Computed values

crystal, system, functional, remark, quadrupole coupling C_Q of ¹¹⁵In [MHz]
"InGaZnO4 (amorphous, low density, 5.53 g/cm³)", "In atom (bonded to 4 O at 2.03 to 2.08 Å), defect-free, quenched sample 6", LAK on r2SCAN geometries, "such values missed their lab check, which had only other elements; a learned potential made the glass", -184